With PET-OMat-S (machine-learned potential), we obtain for tetragonal Ti-Co-Cu-Ni compound Ti2Co4CuNi [P4/mmm] (at 10 GPa) a V/N of 11.1 Å³/atom.
With DFT-LDA, we obtain for tetragonal calcium silver silicide CaAg2Si2 [I4/mmm] an electronic DOS in a window of about ±0.2 eV centered on the Fermi energy of 0.280 states/eV per atom.